First-principles data

compound, system, method, remark, "log10 of the site-normalised net rate (s⁻¹) at 150 °C, parallel reactions not considered", "log10 of the site-normalised net rate (s⁻¹) at 250 °C, parallel reactions not considered", "log10 of the site-normalised net rate (s⁻¹) at 350 °C, parallel reactions not considered", "log10 of the site-normalised net rate (s⁻¹) at 450 °C, parallel reactions not considered"
OH-terminated amorphous SiO2 (4.1 OH nm⁻²), "reaction O-H* + MoCl5 → O-MoCl4* + HCl, A = 1.45 nm², P = 10 Pa", transition-state theory on HSE06-D3(BJ)//r²SCAN+rVV10, r2SCAN+rVV10 missed its lab check on sticking probabilities; a lower path may exist; one patch of a glass that a learned potential made; the slab has a lower form, 4.2, 3.8, 3.3, 2.8